Ta₅NbC₆ (space group P3̄m1), neutral Ta_Nb, pure-element reservoirs, 48-atom supercell; r2SCAN+SOC (remark: doubtful: it includes the strain energy of another functional's geometry); E_form -0.07 eV
Ag₂CuAl (space group P2/m), neutral Cᵢ, pure-element reservoirs, 32-atom supercell; r2SCAN; E_form 2.36 eV
ScHfIrCo (space group F4̄3m), neutral Ir_Hf, pure-element reservoirs, 32-atom supercell; PBEsol; E_form 1.80 eV
MoPt₃Ni₃ (space group P6₃/m), neutral Vac_Mo, pure-element reservoirs, 28-atom supercell; PET-OMat-S (machine-learned potential); E_form 2.26 eV
Sc₂Pd₂Ag (space group P4/mbm), neutral Sc_Ag, pure-element reservoirs, 30-atom supercell; HSE06 (remark: doubtful: it includes the strain energy of another functional's geometry); E_form -0.36 eV
BaPt₂P₂ (space group I4/mmm), neutral P_Pt, pure-element reservoirs, 25-atom supercell; HSE06 (remark: doubtful: it includes the strain energy of another functional's geometry); E_form 0.58 eV
In₂Ga₃AlAs₆ (space group Pmm2), neutral In_Ga (site 2 of 2), pure-element reservoirs, 48-atom supercell; PBEsol; E_form 0.29 eV
Sc₄BiAsSe₂ (space group P2/m), neutral Vac_Se (site 2 of 2), pure-element reservoirs, 32-atom supercell; PBEsol; E_form 4.02 eV
Rb₃PoH (space group R3̄m), neutral Oᵢ, pure-element reservoirs, 35-atom supercell; HSE06 (remark: doubtful: it includes the strain energy of another functional's geometry); E_form 0.27 eV
Pd₉Ag₂Sn (space group P4/mmm), neutral Heᵢ, pure-element reservoirs, 24-atom supercell; r2SCAN; E_form 3.27 eV
MgLaCu (space group P6̄2m), neutral La_Cu (9-fold site), pure-element reservoirs, 27-atom supercell; HSE06 (remark: doubtful: it includes the strain energy of another functional's geometry); E_form 1.35 eV
Sb₃Se₄ (space group R3̄m), neutral Vac_Se (6-fold site), 49-site supercell, μ_Se at the Se-rich limit; rVV10; E_form -0.35 eV